crystal; symmetry; system; theory; upper cut-off frequency enclosing 50% of the integrated spectral thermal conductivity κ(ω) [cm⁻¹]; upper cut-off frequency enclosing 90% of the integrated spectral thermal conductivity κ(ω) [cm⁻¹]
NaTbS2; R-3m; at 300 K; r2SCAN; 67; 130
tetragonal BaS₃ (barium trisulfide); P4̄2₁m; at 300 K; r2SCAN+rVV10; 37; 85
triclinic GdO₄Ru; P1̄; at 600 K; r2SCAN; 58; 227
LaBN2; P-1; at 300 K; r2SCAN; 55; 169